Within r2SCAN+rVV10, the reaction Hf(OiPr)4 → Hf(OiPr)3* + OiPr* (Hf(OiPr)4 = tetraisopropoxohafnium) on a-MoO3 with 4.1 OH/nm² (Mo native oxide model) (1.46 nm² of surface per supercell) (remark: not checked against measurements; one patch of a glass that a learned potential made) is found to have a reaction energy (from the separated reactants to the adsorbed products) of -2.09 eV. Within RPBE//rev-vdW-DF2, the reaction Ru(Me-amd)(CO)* → Ru(Me-amd)* + CO* on Ru(10-15) (Me-amd: N,N'-dimethylacetamidinate) (remark: this method puts whole depositions too far uphill) is found to have a reaction energy (each species adsorbed separately) of 0.10 eV. Within RPBE//rev-vdW-DF2, the reaction Mo(NH2)(CO)* → Mo(NH)(CO)* + H* on Mo/N-terminated β-Mo2N(001) (remark: this method puts whole depositions too far uphill) is found to have a reaction energy (each species adsorbed separately) of 0.27 eV. Within optB88-vdW//rev-vdW-DF2, the reaction CH3CH2CH2C* → CH3CH2CHC* + H* on Sc/Si-terminated ScSi(010) (axes c < a < b) (remark: not checked against measurements; the program warned about an electronic state) is found to have a reaction energy (each species adsorbed separately) of -0.07 eV. the reaction Mo(N(CH3)2)4* + H* → Mo(N(CH3)2)3* + HN(CH3)2* on Mo(110) was studied in r2SCAN+rVV10//rev-vdW-DF2 (remark: this method puts whole depositions too far uphill), where its reaction energy (each species adsorbed separately) equals -0.75 eV. The reaction RuO4 → RuO3* + O* at a full inhibitor layer of trichloro(propyl)silane (bound by Si(nPr)Cl3 → SiC3H7Cl2* + Cl*; 2.0 per nm²) on bare Cu(111) surface (1.48 nm² of surface per supercell) was studied in optB88-vdW//r2SCAN+rVV10 (remark: not checked against measurements; the inhibitors move aside, over an unknown barrier), where its reaction energy (from the separated reactants to the adsorbed products) equals -3.29 eV. surface decomposition of SiHBr* to SiH* + Br* on the Si termination of tetragonal-phase WSi2(112) was studied in optB88-vdW//rev-vdW-DF2 (remark: not checked against measurements; the surface itself rearranges), where its reaction energy (each species adsorbed separately) equals -0.32 eV. Within r2SCAN+rVV10//rev-vdW-DF2, the reaction RhCl(PF3)* → RhCl* + PF3* on Al/Rh-terminated RhAl(110) (remark: this method puts whole depositions too far uphill) is found to have a reaction energy (each species adsorbed separately) of 0.24 eV. The reaction PCl3 → PCl2* + Cl* on Si(100)-(2×1), with one H on each dimer atom (1.18 nm² cell) was studied in rev-vdW-DF2//r2SCAN+rVV10 (remark: not checked against measurements), where its reaction energy (from the separated reactants to the adsorbed products, with the surface annealed) equals -0.89 eV. Within optB88-vdW//rev-vdW-DF2, the reaction CH2CN* → CH2* + CN* on Ni/Si-terminated NiSi(111) (remark: not checked against measurements) is found to have a reaction energy (each species adsorbed separately) of 0.43 eV. The reaction MoCl5 → MoCl4* + Cl* at a full inhibitor layer of aniline (bound by aniline → C6H6N* + H*; 1.4 per nm²), less one molecule per cell, on dried amorphous SiO2, with strained, exposed Si and 1.4 free OH per nm² (1.45 nm² cell) was studied in r2SCAN+rVV10 (remark: not checked against measurements; one patch of a glass that a learned potential made; the slab has a lower form), where its reaction energy (from the separated reactants to the adsorbed products) equals -2.06 eV. RhH(PF3)* dissociation into RhH* and PF3* on Rh(111) was studied in RPBE//rev-vdW-DF2 (remark: this method puts whole depositions too far uphill; a ligand is bound by another atom than usual), where its reaction energy (each species adsorbed separately) equals -0.06 eV. Within rev-vdW-DF2//r2SCAN+rVV10, the reaction O-H* + Hf(OtBu)4 → O-Hf(OtBu)3* + tBuOH (Hf(OtBu)4 = tetrakis(tert-butoxo)hafnium) at a full inhibitor layer of butanethiol (bound by BuSH + OH* → C4H9S* + H2O; 3.3 per nm²), less one molecule per cell, on amorphous HfO2 with 6.7 OH per nm² (1.19 nm² cell) (remark: not checked against measurements; one patch of a glass that a learned potential made; the separated products may be too high) is found to have a reaction energy (from the separated reactants to the separated products) of -0.48 eV. SiClF(ads) → SiF(ads) + Cl(ads) on C54-TiSi2(131) (Si/Ti termination, a < b < c) was studied in optB88-vdW//rev-vdW-DF2 (remark: not checked against measurements), where its reaction energy (each species adsorbed separately) equals -0.45 eV. the surface reaction Al(N(CH3)2)(acac)(ads) → Al(acac)(ads) + N(CH3)2(ads) on the Al/Ni termination of NiAl(110) (acac: acetylacetonate) was studied in r2SCAN+rVV10//rev-vdW-DF2 (remark: this method puts whole depositions too far uphill), where its reaction energy (each species adsorbed separately) equals 1.07 eV. The reaction BuPO3H2 → O2P(OH)Bu* + H* (by O-H scission, on the surface's metal atoms; BuPO3H2 = butylphosphonic acid) on bare cubic TaN(100), distorted (1.54 nm² of surface per supercell) was studied in r2SCAN+rVV10 (remark: not checked against measurements; a structure isn't fully relaxed; its electronic state is in doubt; the ideal slab's distortion is peculiar to this cell), where its reaction energy (from the separated reactants to the adsorbed products) equals -4.66 eV.